Calculated properties

Q: What does PBEsol on rescaled r2SCAN geometries give for a C_i center in TiAlN2 (I41/amd) (stablest configuration, C reservoir: diamond) (remark: not checked against measurements)?
A: The solution energy without ZPE correction is 4.87 eV.

Q: What does PBEsol on r2SCAN geometries give for Zn on C's site in Ti2CN (I41/amd) (an ordered alloy) (remark: not checked against measurements)?
A: The Zn impurity formation energy, referenced to bulk Zn and diamond is 4.51 eV.

Q: What does PBEsol on r2SCAN geometries give for an excess Rh atom in non-crystalline Al3O3N (charge -1, Fermi level at the gap centre, ⟨lowest-energy site⟩ averaged over the simulation cells) (remark: not checked against measurements; a learned potential made the glass)?
A: The E_sol vs. bulk Rh is 3.58 eV and the E_sol (ref. free Rh atom) is -3.09 eV.

Task: estimate the DD-PBE0 on r2SCAN geometries result for an extra W atom in amorphous Ta3N5 (charge +2, Fermi level at mid-gap, mean over cells' lowest sites) (remark: not checked against measurements; a learned potential made the glass; charge or spin leaves the guest in some cells; the glass settled further in some cells).
Answer: E_sol (ref. free W atom) -10.79 eV

Task: estimate the RPBE on r2SCAN geometries result for a Sc_Ti center in TiC (titanium carbide) (Fm-3m) (remark: not checked against measurements).
Answer: solution energy of Sc relative to bulk Sc and bulk Ti 1.28 eV

Task: estimate the RPBE on r2SCAN geometries result for a Na_Ir center in IrSi (iridium monosilicide) (Pnma) (rich limits from the elemental reference phases or the onset of spontaneous vacancy formation, neglecting secondary compound phases) (remark: not checked against measurements).
Answer: dissolution energy of Na from bulk Na (Ir-rich) 2.38 eV and dissolution energy of Na from bulk Na (Si-rich) 1.05 eV

Task: estimate the r²SCAN result for the bound Cl–vacancy pair, with the vacancy on the Hf site, in HfB2 (hafnium diboride) (P6/mmm) (4 B and 2 Hf around Cl, counting Hf vacancy formation relative to pure Hf, Cl supplied by HCl with loss of H2) (remark: not checked against measurements).
Answer: solution energy without ZPE correction 10.40 eV and dissolution energy including zero-point vibrational energy 10.41 eV

Task: estimate the r²SCAN result for a Cu_Ta center in TaN (tantalum nitride) (P-62m) (most stable of the symmetry-inequivalent sites) (remark: not checked against measurements; may not be converged with the cell's size).
Answer: solution energy of Cu relative to bulk Cu and bulk Ta 3.56 eV

Q: What does r2SCAN+rVV10 on rescaled r2SCAN geometries give for interstitial O in TiTaN2 (I41/amd) (most stable site, O next to 2 Ti and 2 Ta and 4 N, O taken from O2 gas) (remark: not checked against measurements; the real crystal is probably full of vacancies, unlike this ideal one)?
A: The solution energy without ZPE correction is 0.69 eV and the impurity solution energy after r2SCAN zero-point correction is 0.77 eV.

Task: estimate the DD-PBE0 on r2SCAN geometries result for an excess Li atom in non-crystalline TeO2 (charge +1, Fermi level at the gap centre, ⟨lowest-energy site⟩ averaged over the simulation cells) (remark: not checked against measurements; a learned potential made the glass).
Answer: E_sol (ref. free Li atom) -4.44 eV

Task: estimate the optB86b-vdW on r2SCAN geometries result for Pt on Hf's site in HfC (Fm-3m) (remark: not checked against measurements).
Answer: solution energy of Pt relative to bulk Pt and bulk Hf 5.09 eV

Q: What does PBEsol on r2SCAN geometries give for an excess Ni atom in non-crystalline Zn2SiO4 (charge state q = 0, lowest-energy site per supercell, averaged over supercells) (remark: not checked against measurements; a learned potential made the glass; charge or spin leaves the guest in some cells)?
A: The E_sol vs. bulk Ni is 1.55 eV and the E_sol (ref. free Ni atom) is -3.90 eV.

Task: estimate the optB86b-vdW on r2SCAN geometries result for a Rh_Si center in NbSi2 (niobium disilicide) (P6222) (rich limits from the elemental reference phases or the onset of spontaneous vacancy formation, neglecting secondary compound phases) (remark: not checked against measurements).
Answer: dissolution energy of Rh from bulk Rh (Nb-rich) 0.29 eV and dissolution energy of Rh from bulk Rh (Si-rich) 1.09 eV

Q: What does r²SCAN give for a Cr_Al center in IrAl (Pm-3m) (remark: not checked against measurements; the ideal crystal is unstable in this method)?
A: The solution energy of Cr relative to bulk Cr and bulk Al is 1.60 eV.

Q: What does PBEsol on r2SCAN geometries give for an In_Ti center in Ti5Si3 (pentatitanium trisilicide) (P63/mcm) (most stable of the symmetry-inequivalent sites) (remark: not checked against measurements)?
A: The solution energy of In relative to bulk In and bulk Ti is 1.79 eV.

Q: What does r²SCAN give for a Rh_i center in NbB2 (niobium diboride) (P6/mmm) (remark: not checked against measurements; the ideal crystal is unstable in this method; it pushes an atom of B off its site)?
A: The Rh defect formation energy (reference: elemental bulk Rh) is 5.87 eV.